{"formula": "gaseous BMe2(hfac)", "case": "name: (hexafluoroacetylacetonato)dimethylborane", "xc": "ωB97M-V//ωB97X-D3(BJ)", "remark": "not checked against measurements", "VIE [eV]": 9.83, "adiabatic IP [eV]": 9.06, "EA_v [eV]": 1.71, "EA (adiabatic) [eV]": 2.27, "anion vertical electron detachment energy (VEDE) [eV]": 2.70}
{"formula": "gaseous WHCl5", "case": "name: pentachlorohydridotungsten", "xc": "CCSD(T)//ωB97X-D3(BJ)", "remark": "not checked against measurements", "VIE [eV]": 10.53, "adiabatic ionization energy (rearranged cation) [eV]": 7.48, "EA_v [eV]": 3.35, "EA (adiabatic) [eV]": 3.83, "anion vertical electron detachment energy (VEDE) [eV]": 3.96}
{"formula": "gaseous SiF3(OSiMe3)", "case": "name: trifluoro(trimethylsiloxy)silane", "xc": "CCSD(T)//ωB97X-D3(BJ)", "remark": "not checked against measurements", "VIE [eV]": 11.05, "adiabatic IP [eV]": 9.85}
{"formula": "gaseous CoCp(vtms)", "case": "name: (cyclopentadienyl)(vinyltrimethylsilane)cobalt", "xc": "B2GP-PLYP-D3(BJ)//ωB97X-D3(BJ)", "remark": "not checked against measurements; spin-contaminated", "VIE [eV]": 7.07, "EA_v [eV]": 0.79, "EA (adiabatic) [eV]": 1.36, "anion vertical electron detachment energy (VEDE) [eV]": 1.46}
{"formula": "gaseous CoCp(CO)(SMe2)", "case": "name: carbonyl(cyclopentadienyl)(dimethyl sulfide)cobalt", "xc": "B2GP-PLYP-D3(BJ)//ωB97X-D3(BJ)", "remark": "not checked against measurements; the double hybrid and the other functionals disagree; a ground state's spin is unsure; an electronic state is unsure", "VIE [eV]": 7.08}
{"formula": "gaseous Mo(CO)4(py)", "case": "name: tetracarbonyl(pyridine)molybdenum", "xc": "r2SCAN-D4//ωB97X-D3(BJ)", "remark": "not checked against measurements", "VIE [eV]": 7.44, "adiabatic IP [eV]": 7.27, "EA_v [eV]": 1.27, "EA (adiabatic) [eV]": 1.46, "anion vertical electron detachment energy (VEDE) [eV]": 1.57}
{"formula": "gaseous YEt2(OH)", "case": "name: diethyl(hydroxo)yttrium", "xc": "PBE0-D3(BJ)//ωB97X-D3(BJ)", "remark": "not checked against measurements", "VIE [eV]": 7.50, "adiabatic ionization energy (rearranged cation) [eV]": 6.89, "AEA with rearrangement upon electron attachment [eV]": 0.48, "vertical detachment energy of the rearranged negative ion [eV]": 0.79}
{"formula": "gaseous TaCl5(OH2)", "case": "name: aquapentachlorotantalum", "xc": "CCSD(T)//ωB97X-D3(BJ)", "remark": "not checked against measurements", "VIE [eV]": 10.71, "adiabatic IP [eV]": 9.89, "EA_v [eV]": 2.07, "EA (adiabatic) [eV]": 2.42, "anion vertical electron detachment energy (VEDE) [eV]": 2.76}
{"formula": "gaseous Ga(NH2)(NHtBu)2", "case": "name: amidobis(tert-butylamido)gallium", "xc": "ωB97M-V//ωB97X-D3(BJ)", "VIE [eV]": 8.08}
{"formula": "gaseous Co(MeCp)(C4H6)", "case": "name: (butadiene)(methylcyclopentadienyl)cobalt", "xc": "ωB97M-V//ωB97X-D3(BJ)", "remark": "not checked against measurements; the double hybrid and the other functionals disagree", "VIE [eV]": 6.70, "adiabatic IP [eV]": 6.31}
{"formula": "gaseous CoCp(C4H6)", "case": "name: (butadiene)(cyclopentadienyl)cobalt", "xc": "B2GP-PLYP-D3(BJ)//ωB97X-D3(BJ)", "remark": "not checked against measurements; the double hybrid and the other functionals disagree; spin-contaminated", "VIE [eV]": 8.09, "adiabatic IP [eV]": 7.70}
{"formula": "gaseous S(NEtMe)2", "case": "name: bis(ethylmethylamido)sulfur", "xc": "r2SCAN-D4//ωB97X-D3(BJ)", "remark": "not checked against measurements", "VIE [eV]": 7.60, "adiabatic IP [eV]": 6.84}